r²SCAN+rVV10 gives WMoS4 in Pmmn a density of 6.17 g/cm³, an energy above competing phases of 3 meV/atom and a cohesive energy of 5.40 eV/atom. r²SCAN predicts that Cu2CdSiSe4 in Pmn21 has a shear modulus of 26 GPa and a Young's modulus of 68 GPa. r²SCAN predicts that the (01-18) surface of BaSn2Bi2 in R-3m has a surface energy of 0.31 J/m². Boltzmann equation in r²SCAN gives ZrNiGe in Pnma (remark: without scattering by electrons; metallic, and in good metals electrons carry most of the heat; the lattice part leaves out scattering by electrons, so may be too high) a ratio of the best direction's lattice thermal conductivity to the worst's at 300 K by the Boltzmann equation in r2SCAN of 1.23, a lattice thermal conductivity in its worst direction at 300 K by the Boltzmann equation in r2SCAN of 7.09 W/(m K) and a mean lattice thermal conductivity in r2SCAN at 300 K of 8.1 W/(m K).